Calculated properties

## monoclinic HfO2 in P21/c, #14, N_{O} center, 3-fold Hf-coordinated O site, mean distance 2.08 Å, total magnetic moment 1 μB for q = +2 and 0 μB for q = +1, metastable configuration for q = +2
r2SCAN results
remark: one charge is never the lowest (negative U); the host also self-traps holes; such energies were too low in their lab check
vertical absorption energy for exciting a valence band electron to the defect at charge +2: 2.13 eV